Calculated properties

Compound  Symmetry  System  Functional  Remark  Result
monoclinic lanthanum orthotantalate  -  -  MACE-MPA-0 (machine-learned potential)  -  ΔHf -3.44 eV per atom
TiNb2WC2 (titanium niobium tungsten carbide)  Pm  neutral Ti self-interstitial, 24 atoms per supercell  HSE06  -  electronic density of states near the Fermi level (within about 0.4 eV) 0.336 states/eV per atom
WC-type hafnium monosulfide  -  -  HSE06  doubtful: it includes the strain energy of another functional's geometry  ΔHf -1.68 eV per atom
Fe6PdNi5 intermetallic  Cmmm  neutral vacancy on the Fe sublattice (next to 4 Fe, 6 Ni and 2 Pd), 36-atom supercell, elemental reference states  r2SCAN  -  defect formation enthalpy ΔHf 1.72 eV
Ge4C  R-3m  -  PBEsol  without LO-TO splitting  highest phonon wavenumber at q = 0 (without LO–TO splitting) 626 cm^-1
Mg5Sc6Al  Cmmm  neutral H interstitial, 36-atom cell  LDA  -  electronic density of states near the Fermi level (within about 0.4 eV) 0.936 states/eV per atom
RbCO2  Pbam  -  sX-LDA  -  theoretical band gap 4.59 eV
LaZn2In intermetallic  Pmma  -  r2SCAN+SOC  -  theoretical band gap 0.00 eV
Zr2Sn3S5Se5  P3m1  Cl substituting for S (site 3 of 5), 1 in 15  PBE0-1/3  doubtful  theoretical widest band gap in the vicinity of the Fermi level 0.939 eV; total spin moment ms of the cell 0.500 μB; largest atomic spin magnetic moment 0.103 μB
ZrNiSi  Imm2  (100) surface, 5.9 Å film  HSE06  -  electronic density of states near the Fermi level (within about 0.2 eV) 0.561 states/eV per atom
TaMoRh8 intermetallic  Cmmm  -  r2SCAN+rVV10  -  electronic density of states near the Fermi level (within about 0.4 eV) 1.060 states/eV per atom; ΔE_mix vs. I4/mmm MoRh4 and I4/mmm TaRh4 -13.38 meV/atom
Ta6WMo intermetallic  I4/mmm  (100) slab, 6.9 Å thin film  r2SCAN  -  ⟨dNN⟩ 2.750 Å; slab thickness between the outermost nuclei 4.521 Å; separation of the closest pair of atoms 2.727 Å
Sc4FeRh3 intermetallic  I4/mmm  (100) slab, 4.5 Å thin film  HSE06  doubtful  work function Φ 3.41 eV
Pd2Te2SeS  -  B-for-Se substitution in a sheet, 1/4 substitution  r2SCAN+D3(BJ)  -  electronic density of states near the Fermi level (within about 0.4 eV) 0.430 states/eV per atom
Zr6CN4O  C2  -  MACE-MPA-0 (machine-learned potential)  -  bulk modulus K 238 GPa
Hf2Zr2S3Se5  P1  neutral vacancy on the S sublattice (site 2 of 3), 48-atom supercell, elemental reference states  LDA  doubtful: it includes the strain energy of another functional's geometry  defect formation enthalpy ΔHf 3.24 eV